Pt₃Li₂ [P3̄m1] by r2SCAN meta-GGA → N(E) within ~0.2 eV of E_F 0.318 states/eV per atom, direction-averaged Drude plasma frequency 7.560 eV, ω_p (basal plane) 9.233 eV, Drude plasma energy ħω_p along the c axis 0.974 eV, orientation-averaged ρλ product 8.883 10⁻¹⁶ Ω m², basal-plane ρλ 5.968 10⁻¹⁶ Ω m²